Calculated properties

Compound	Case	Theory	Remark	⁷¹Ga quadrupole coupling C_Q (eQV_zz/h) [MHz]
a-In–Ga–Zn–O with cation ratio In:Ga:Zn = 1:2:1	Ga atom (bonded to 5 O at 1.83 to 1.99 Å), quenched sample no. 1, free of defects	LAK on r2SCAN geometries	such values missed their lab check; a learned potential made the glass	8.2
a-InGaO (In:Ga = 1:5)	Ga atom (bonded to 5 O; 3.91 Å from the defect) at an O vacancy holding one H (charge +1; as H on metal; the missing O was bonded to 3 Ga; nearest metals Ga at 1.8 Å, Ga at 1.8 Å, Ga at 2.2 Å, Ga at 3.5 Å and Ga at 3.9 Å)	LAK on r2SCAN geometries	such values missed their lab check; a learned potential made the glass	-9.8